Computed values

With HSE06 on r2SCAN geometries, we obtain for an In atom (neighbours O at 2.08, 2.08, 2.29 and 2.38 Å; nearest metal Ga at 3.19 Å; 2.04 Å from the defect) with the most spin in its sphere at an O vacancy (charge +1; the missing O was bonded to 2 In and 1 Ga; nearest metals In at 2.0 Å, In at 2.1 Å, Ga at 2.3 Å, Ga at 3.5 Å and In at 3.8 Å) in amorphous InGaZnO4 cooled from the melt at 270 K/ps (remark: not checked against measurements; a learned potential made the glass; this method's Ga and In couplings were 30 to 70% too small in two measured radicals; the isotropic part lacks core polarization; this form is never the stable one in HSE06) a Fermi contact term for ¹¹⁵In of 4660 MHz, a ¹¹⁵In hyperfine interaction along the principal axis of weakest coupling of 4569 MHz, an intermediate-magnitude principal value of the ¹¹⁵In hyperfine tensor of 4573 MHz and a largest-magnitude eigenvalue of the In-115 hyperfine matrix of 4838 MHz.